Computed values

1. Pt2Al3 [P-3m1]: r2SCAN (remark: not checked against measurements) ballistic conductance per cross-sectional area of the bulk crystal for [0001] transport at 300 K 0.320 ×10¹⁵ S/m²
2. Al3Os2 [No. 139]: r2SCAN (remark: not checked against measurements) ballistic conductance per cross-sectional area of the bulk crystal for [1-1-1] transport at 300 K 0.300 ×10¹⁵ S/m²
3. AuAl2 [Fm-3m]: r2SCAN (remark: not checked against measurements) ballistic conductance per cross-sectional area of the bulk crystal for [1-21] transport at 300 K 0.740 ×10¹⁵ S/m²
4. titanium (Ti) [No. 194]: RPBE on rescaled r2SCAN geometries (remark: not checked against measurements) ballistic conductance per cross-sectional area of the bulk crystal for [10-10] transport at 300 K 0.601 ×10¹⁵ S/m²